Simulation summary

Within r2SCAN, a neutral Al-on-P antisite in SrAl2P2 [P63/mmc] (40-atom cell) (remark: doubtful: the moment doesn't fit the electron count, so bands are partly filled on this k-mesh) is found to have a total magnetic moment per cell of 1.783 μ_B and a maximum site-projected spin moment of 0.162 μ_B. Within PBEsol, Cl substituting for Ru in RuAl2 [Fddd] (1 in 8) (remark: doubtful: the moment doesn't fit the electron count, so bands are partly filled on this k-mesh) is found to have a total magnetic moment per cell of 0.616 μ_B and a maximum site-projected spin moment of 0.058 μ_B. An Al-for-Cu substitution (next to 6 Co and 6 Cu) in Co2AgCu2 [R3m, no. 160] (1/14 substitution) was studied in PBEsol (remark: doubtful), where its total magnetic moment per cell equals 21.04 μ_B. Se substituting for S (8-fold site) in CeS2 [P4/nmm] (1 in 16) was studied in MGGAC (remark: doubtful: the cells may be in different spin or electronic states, so their differences needn't come from the stated change), where its total magnetic moment per cell equals 6.352 μ_B. Within LDA, neutral antisite Al on the P sublattice (next to 4 Al) in ordered In0.4Al0.6P0.4As0.6 [Cm, no. 8] (cell size N_atoms = 30) (remark: doubtful) is found to have a total magnetic moment per cell of 0.213 μ_B and a maximum site-projected spin moment of 0.018 μ_B. A neutral Al vacancy (site 2 of 3) in GaAl5P6 [R3] (48-atom cell) was studied in TASK, where its total magnetic moment per cell equals 2.994 μ_B and its maximum site-projected spin moment equals 0.306 μ_B. Within HSE06+D3(BJ), a neutral Te vacancy (site 2 of 4) in HfZr2VTe8 [P2/m] (24-atom cell) is found to have a total magnetic moment per cell of 4.752 μ_B and a maximum site-projected spin moment of 2.043 μ_B. A neutral interstitial Li atom in Ba2Zr3O8 [C2/m, no. 12] (cell size N_atoms = 26) was studied in HSE06 (remark: doubtful), where its total magnetic moment per cell equals 0.500 μ_B and its maximum site-projected spin moment equals 0.091 μ_B. Within r²SCAN+rVV10, a Sn-for-Ge substitution (site 2 of 2) in Co2Ge3O8 [C2/m, no. 12] (1/6 substitution) is found to have a total magnetic moment per cell of 12 μ_B and a maximum site-projected spin moment of 2.595 μ_B. Within HSE12s, a Hg-for-Li substitution (7-fold site) in Li3CeSb2 [P-3m1, no. 164] (1/27 substitution) is found to have a total magnetic moment per cell of 10 μ_B and a maximum site-projected spin moment of 1.035 μ_B. Within LDA, Pt substituting for Ta in Ba2LaTaO6 [R-3] (1 in 4) is found to have a total magnetic moment per cell of 0.999 μ_B and a maximum site-projected spin moment of 0.409 μ_B. Within r2SCAN, a neutral K vacancy in KLaO2 [P63/mmc] (32-atom cell) is found to have a total magnetic moment per cell of 1 μ_B and a maximum site-projected spin moment of 0.085 μ_B. Within HSE06, Tl substituting for Hg in Ag2HgSnS2Te2 [C2] (1 in 4) (remark: doubtful) is found to have a total magnetic moment per cell of 0.500 μ_B and a maximum site-projected spin moment of 0.100 μ_B. A neutral interstitial H atom in In2Ga5As6Sb [Cm, no. 8] (cell size N_atoms = 42) was studied in HSE06 (remark: doubtful), where its total magnetic moment per cell equals 0.500 μ_B and its maximum site-projected spin moment equals 0.022 μ_B. Zn substituting for Al (6-fold site) in MgGaAlO4 [Cm] (1 in 8) was studied in r²SCAN+rVV10, where its total magnetic moment per cell equals 1 μ_B and its maximum site-projected spin moment equals 0.247 μ_B. Within DSH, Ge substituting for Sb in Zn2Si2As3Sb [C2] (1 in 4) (remark: doubtful) is found to have a total magnetic moment per cell of 0.500 μ_B and a maximum site-projected spin moment of 0.030 μ_B. Within HSE06, a Cl-for-S substitution in BeZn2STe2 [P6_3mc, no. 186] (1/8 substitution) (remark: doubtful) is found to have a total magnetic moment per cell of 0.000 μ_B and a maximum site-projected spin moment of 0.000 μ_B. Within HSE12s, a neutral Cs vacancy defect in CsNi2F6 [I4_1/amd, no. 141] (cell size N_atoms = 36) is found to have a total magnetic moment per cell of 11 μ_B. A Pd-for-Si substitution (site 1 of 4) in 8H-carborundum (Pd doping level: 12.5%) was studied in HSE06 (remark: doubtful), where its total magnetic moment per cell equals 0.082 μ_B. Within r2SCAN, In substituting for Sn (site 3 of 4) in ZrMn6AlSn5 [P-6m2] (1 in 15) (remark: doubtful) is found to have a total magnetic moment per cell of 41.42 μ_B. Within LDA, a Bi-for-Se substitution (next to 4 Zn) in ordered Cd0.5Zn0.5S0.25Se0.75 [P3m1, no. 156] (1/12 substitution) (remark: doubtful: the moment doesn't fit the electron count, so bands are partly filled on this k-mesh) is found to have a total magnetic moment per cell of 0.557 μ_B and a maximum site-projected spin moment of 0.114 μ_B. An Au-for-W substitution in WAlO4 [C2/m, no. 12] (1/6 substitution) was studied in r2SCAN, where its total magnetic moment per cell equals 1 μ_B and its maximum site-projected spin moment equals 0.527 μ_B. Within r²SCAN+D3(BJ), the neutral Ti self-interstitial in Rb2LiTiCl6 [P-3m1, no. 164] (cell size N_atoms = 30) is found to have a total magnetic moment per cell of 5 μ_B and a maximum site-projected spin moment of 1.307 μ_B. Within mTASK, an As-for-S substitution (site 4 of 8) in ZrSn3S8 [P3m1, no. 156] (1/24 substitution) is found to have a total magnetic moment per cell of 1 μ_B and a maximum site-projected spin moment of 0.280 μ_B.